DFT results

formula	symmetry	case	functional	work function φ [eV]
MnAl2Si	P63/mmc, No. 194	(10-12)-oriented surface	r²SCAN	4.23